Calculated properties

[BEEF-vdW on rescaled rev-vdW-DF2 geometries] Br in place of one Ta atom in the top plane of the Ta(110) surface, Br relaxes off the site (remark: the same calculation in rev-vdW-DF2 missed its lab check on pure metals): substitution energy (Br taken from gaseous HBr minus ½ H2, Ta returned to solid Ta) = -1.32 eV, segregation energy (from the like site 4.6 Å deep, negative if this site is favored) = -3.92 eV
[r²SCAN ΔSCF on r²SCAN+rVV10 geometries] bare (111)-oriented iridium surface, C atom (bonded to H and 2 C, and to Ir of the surface; C-C 1.43 to 1.48 Å, C-surface Ir 2.28 Å) of intact adsorbed CpH, coverage 0.98 × 10¹⁴ cm⁻² (remark: its lab check passed, but had no case like this): core-level C 1s binding energy (from the Fermi level, calibrated to one measured line) = 284.14 eV
[r²SCAN+rVV10] free-standing (101) slab of tetragonal (P42/nmc) HfO₂ with 6 cation layers, indexed on a 3.6 × 3.6 × 5.2 Å cell, bare, doped with 1 Ce for Hf per 45 Å² cell, dopants in the second cation layer (remark: not checked against measurements; the doped film is only metastable): solution energy (taking up fluorite CeO2 and giving off monoclinic HfO2) = 0.389 eV per Ce, change on doping in the vacuum-level step (face near the dopants minus far face) = 0.00 eV
[ωB97M-V//PBE0-D3(BJ)] gas-phase reaction SeH(vinyl) → SeH + vinyl (remark: not checked against measurements): bond dissociation enthalpy at 298 K = 301.6 kJ/mol, Gibbs energy of reaction at 298 K and 1 bar = 256 kJ/mol, Gibbs energy of reaction at 500 K and 1 bar = 225 kJ/mol, Gibbs energy of reaction at 700 K and 1 bar = 194 kJ/mol
[rev-vdW-DF2] substitutional Hf on the Ni site 4.4 Å below the Ni-terminated δ-Ni₂Si(100) surface, crystal axes b, a, c in order of increasing length (remark: this method missed its lab check on pure metals; the clean slab may be magnetic): substitution energy (Hf taken from solid Hf, Ni returned to ferromagnetic solid Ni) = 0.50 eV
[TASK on r²SCAN geometries] InGaZnO4 (R3m) with Ge on 6.25% of the In sites (7.7×10²⁰ cm⁻³), crystal with Ga and Zn in separate layers, periodic array of neutral dopants, at the undoped r2SCAN lattice, no spin-orbit coupling (remark: the same calculation in HSE06 missed its lab check): optical effective mass along c (undoped host with as many electrons in rigid bands) = 0.414 m_e, optical effective mass perpendicular to c (undoped host with as many electrons in rigid bands) = 0.396 m_e
[rev-vdW-DF2] reaction Ru(CH2CHCH2)2(cod)* + O* → Ru(CH2CHCH2)(CH2CCH2)(cod)* + OH* on Ru(0001), cod: 1,5-cyclooctadiene (remark: this method missed its lab check): activation barrier from the separately adsorbed reactants = 1.36 eV
[r²SCAN + a Boltzmann size-effect model] cubic InIrLi₂ (F4̄3m), single-crystalline, (110) top surface, I ∥ [11̄0], specularity parameter p = 0 at all surfaces (remark: not checked against measurements; its bulk resistivity comes from a calculation that missed its lab check): square-wire resistivity at 295 K (5 nm wide) = 28.3 μΩ cm, square-wire resistivity at 295 K (10 nm wide) = 18.2 μΩ cm, square-wire resistivity at 295 K (20 nm wide) = 12.8 μΩ cm
[RPBE] (213̄4)-twin boundary in A3-structured Os (remark: the same calculation in r2SCAN missed its lab check): grain boundary energy = 2.351 J/m²
[transition-state theory on ωB97M(2)//PBE0-D3(BJ)] gas-phase reaction Si(nBu)(NMe2)3 → SiH(NMe2)3 + C4H8, C4H8: 1-butene (remark: not checked against measurements): log10 of the high-pressure rate constant in s⁻¹ (200 °C) = -25.5, log10 of the high-pressure rate constant in s⁻¹ (300 °C) = -18.8, log10 of the high-pressure rate constant in s⁻¹ (400 °C) = -14.1
[DFT (r2SCAN)] amorphous In-Ga-Zn-O (In:Ga:Zn = 1:4:1), O atom (bonded to 1 In, 1 Ga and 1 Zn; to 1 In, 2 Ga and 1 Zn without the defect; 2.93 Å from the defect) at interstitial H (charge -1; as H on metal; nearest metals Zn at 1.6 Å, Ga at 1.8 Å, Ga at 2.7 Å, Ga at 3.4 Å and Ga at 3.4 Å) (remark: such values missed their lab check; a learned potential made the glass; usually not the lowest form at this charge): quadrupole coupling C_Q of ¹⁷O = -3.74 MHz, field-gradient asymmetry η = 0.83
[ωB97X-D3(BJ)] gas-phase reaction MoF6 + Si(OH)(NH2)3 → Mo(OSi(NH2)3)F5 + HF, second reactant: a molecular model of a silanol on nitride; surface modeled: silicon nitride: Mo-F distance (reacting bond in the first reactant) = 1.82 Å, Mo-F Mayer bond order (reacting bond in the first reactant) = 0.97, Hirshfeld charge on the Mo in the first reactant = 1.15 e, H-O distance (reacting bond in the second reactant) = 0.96 Å, H-O Mayer bond order (reacting bond in the second reactant) = 0.94
[harmonic transition-state theory on optB88-vdW//rev-vdW-DF2] decomposition of chemisorbed or physisorbed NH₂CH₂CH₂N to surface-bound NHCH₂CH₂N and H on Al/Ni-terminated NiAl(110) (remark: the same calculation in rev-vdW-DF2 missed its lab check on barriers): log10 of the forward rate constant in s⁻¹ (200 °C) = 4.1, log10 of the forward rate constant in s⁻¹ (300 °C) = 5.7, log10 of the forward rate constant in s⁻¹ (400 °C) = 6.8, log10 of the backward rate constant in s⁻¹ (300 °C, per site at unit coverages) = 5.1
[r²SCAN+rVV10] polar orthorhombic Pca2₁ Hf₀.₅Zr₀.₅O₂ with Si on an Hf site paired with a vacant O site at the 180° domain wall on (010), Pbca-like wall with tetragonal mode reversed and polar layers in registry, layered cation order along c, q = 0, defect pair at (0, 0, 0) and (0.25, -0.25, 0.25) in the nonpolar parent cell, 3-fold coordinated O site, one pair per 53 Å² of wall, wall motion with O passing through the cation plane (remark: not checked against measurements; the defect partly reverses its neighbours; a lower path may be missing; an upper bound): barrier for the wall to step through the defect (easier direction) = 0.396 eV, barrier for the wall to step through the defect (harder direction) = 0.937 eV, highest overall climb for the wall to pass the defect (easier direction) = 1.668 eV, highest overall climb for the wall to pass the defect (harder direction) = 1.669 eV
[rev-vdW-DF2] adsorbed SiI₃CH₃ on Si-terminated tetragonal MoSi₂(112) (remark: this method missed its lab check on binding energies): harmonic free energy of adsorption at 10 Pa (200 °C) = 0.57 eV, harmonic free energy of adsorption at 10 Pa (300 °C) = 0.84 eV, harmonic free energy of adsorption at 10 Pa (400 °C) = 1.10 eV
[scalar-relativistic MP2] isolated neutral Rb–Lu diatomic system, lowest-lying state found, central collision (b = 0), energy in the centre-of-mass frame (remark: not checked against measurements): distance of closest approach (at 1 eV) = 2.853 Å, distance of closest approach (at 3 eV) = 2.306 Å, distance of closest approach (at 10 eV) = 1.844 Å, distance of closest approach (at 30 eV) = 1.510 Å, distance of closest approach (at 100 eV) = 1.186 Å, distance of closest approach (at 300 eV) = 0.927 Å
[rev-vdW-DF2//r²SCAN+rVV10] hydroxylated m-ZrO₂(1̄11) with 4.5 bridging OH/nm², reaction O-H* + Hf(MeCp)2Me(OMe) → O-Hf(MeCp)2Me* + MeOH (Hf(MeCp)2Me(OMe) = methoxo(methyl)bis(methylcyclopentadienyl)hafnium), lateral cell area: 1.33 nm² (remark: r2SCAN+rVV10 missed its lab check on barriers; a lower path may exist; includes a rearrangement of the surface): activation barrier (from the adsorbed state) = 0.58 eV
[DFT (PBEsol)] perovskite SrHfO3 with 1 Sc for Hf and 1 F for O in 8 formula units, lowest arrangement found, stress-free, space group P1, pseudocubic axes a ≤ b ≤ c, single domain at 0 K and fixed strain (remark: not checked against measurements): permittivity between fields of ±1 MV/cm (along b) = 29.2, polarization induced by 1 MV/cm (along b, in the stiffer sense) = 2.50 μC/cm², energy density stored at 1 MV/cm (along b, in the stiffer sense) = 1.24 J/cm³, polarization induced by 1 MV/cm (along b, in the softer sense) = 2.50 μC/cm², energy density stored at 1 MV/cm (along b, in the softer sense) = 1.25 J/cm³
[r²SCAN+rVV10] initially bare β-Si3N4(10-10), after adsorbing 4.5 HF per nm², removal of one surface atom as NH3(g), 1.32 nm² cell (remark: not checked against measurements; a rebuilt layer, which a real surface needn't reach; an upper bound): removal energy (at the easiest site found, with any ligands taken from the surface) = 6.95 eV
[harmonic free energies on rev-vdW-DF2] adsorbed layer of atomic chlorine on NiSi(010) (Ni/Si-terminated, cell axes b < a < c), simulation cell of 1.16 nm² in the surface plane (remark: not checked against measurements; rough, and ignores reactions): equilibrium coverage (200 °C, under 10 Pa of Cl2) = 10.4 per nm², equilibrium coverage (300 °C, under 10 Pa of Cl2) = 10.4 per nm², equilibrium coverage (400 °C, under 10 Pa of Cl2) = 8.7 per nm²
[r²SCAN+rVV10] 2×1-reconstructed clean Ge(001), neutral Al atom on Ge's site, 1.28 nm² slab cell: mean length of the Al atom's bonds to the host (in the top atomic layer) = 2.45 Å, mean length of the Al atom's bonds to the host (in the second atomic layer) = 2.48 Å, mean length of the Al atom's bonds to the host (in the third atomic layer (between the dimer rows)) = 2.49 Å, mean length of the Al atom's bonds to the host (in the third atomic layer (under a dimer row)) = 2.71 Å, mean length of the Al atom's bonds to the host (in the fourth atomic layer (between the dimer rows)) = 2.47 Å, mean length of the Al atom's bonds to the host (in the fourth atomic layer (under a dimer row)) = 2.46 Å
[r²SCAN on r²SCAN+rVV10 geometries] N-for-O substitution at the (010)-plane 180° ferroelectric domain wall in o-phase (Pca2_1) Hf₀.₅Zr₀.₅O₂, with the tetragonal pattern kept and the polar layers in register, cations ordered in planes that alternate along c, at +1% biaxial strain across the polar axis, charge -1, defect at (0.25, 0.75, 0.25) of the non-polar parent's cell, 3-fold O site, one defect per 53 Å² of wall, wall moving with oxygen staying in its cation tetrahedron (remark: not checked against measurements): barrier for the same area of wall without the defect = 0.203 eV
[PBEsol on r²SCAN+rVV10 geometries] perovskite phase of CaHfO₃, (111) layer biaxially strained by 0%, P21/c space group, pseudocubic axes a, b, c sorted from shortest to longest (remark: not checked against measurements): mean Born effective charge of O along a = -2.64 e, mean Born effective charge of O along b = -2.69 e, mean Born effective charge of O along c = -2.69 e
[HSE06 on r²SCAN+rVV10 geometries] polar orthorhombic ZrO₂ containing Sn on 6.25% of cation sites and uncompensated V_O on 3.12% of O sites, zero external stress, single Zr₃₀Sn₂O₆₂ SQS cell, concerted ferroelectric switching by O migration across the cation layers via Pbcm (remark: not checked against measurements): switching barrier = 145.4 meV per formula unit
[ωB97M-V/SMD//B3LYP-D4] hydrolytic cleavage of the Si-Si bond of SiHF₂-SiH₃ in liquid water (cluster model for Si), in neat water with 3 additional explicit waters, associative route (remark: this method missed its lab check): Gibbs energy of the reactant complex relative to the separated reactants (25 °C) = 16.8 kJ/mol, Gibbs energy of the first transition state relative to the separated reactants (Si-O forms and 2 H transfers, 25 °C) = 48.9 kJ/mol, Gibbs energy of the intermediate relative to the separated reactants (adduct, 25 °C) = 24.6 kJ/mol, Gibbs energy of the second transition state relative to the separated reactants (Si-Si breaks and 3 H transfers, 25 °C) = 84.0 kJ/mol, Gibbs energy of the product complex relative to the separated reactants (25 °C) = -108.2 kJ/mol
[CCSD(T)//ωB97X-D3(BJ)] gas-phase dissociation SiMe(NHMe) → Si(NHMe) + CH3 (remark: not checked against measurements): bond dissociation energy at 0 K = 3.10 eV
[ωB97M-V//ωB97X-D3(BJ)] gas-phase reaction WOF₄⁻ → WF₄⁻ + O (remark: not checked against measurements): dissociation energy at 0 K = 7.33 eV
[ωB97M-V//ωB97X-D3(BJ)] gaseous CoCl(SMe2), name: chloro(dimethyl sulfide)cobalt (remark: not checked against measurements; a ground state's spin is unsure): adiabatic electron affinity (the anion is in loosely held pieces) = 0.67 eV
[HSE06 on r²SCAN geometries] a-InGaZnO₄, O atom (bonded to 1 In and 2 Ga; 3.19 Å from the defect) at an O vacancy holding one H (charge +1; as H on metal; the missing O was bonded to 2 In and 2 Zn; nearest metals In at 2.0 Å, Zn at 2.2 Å, Zn at 2.2 Å, In at 2.6 Å and Zn at 3.2 Å) (remark: such values missed their lab check; a learned potential made the glass; the sign means little, as η is near 1): quadrupole coupling C_Q of ¹⁷O = 4.98 MHz
[ωB97M(2)//PBE0-D3(BJ)] gas-phase reaction SiMeCl3 + NH3 → SiCl3(NH2) + CH4 (remark: not checked against measurements; the barrier from the reactants' complex may be much higher): activation enthalpy at 298 K (one step, from separated reactants) = 212.7 kJ/mol
[transition-state theory on rev-vdW-DF2//r²SCAN+rVV10] amorphous Al₂O₃ surface with 7.2 F atoms per nm², RuO4 adsorbed, 1.11 nm² surface unit cell, gas-phase pressure of 10 Pa (remark: not checked against measurements; one patch of a glass that a learned potential made; the slab has a lower form): log10 of the equilibrium fractional coverage by the intact molecule, ignoring reactions (250 °C) = -5.6
[r²SCAN-D4//ωB97X-D3(BJ)] the gas-phase dissociative electron attachment e⁻ + SnF2Br2 → SnFBr2 + F⁻ (remark: not checked against measurements): thermochemical threshold energy at 0 K = 1.20 eV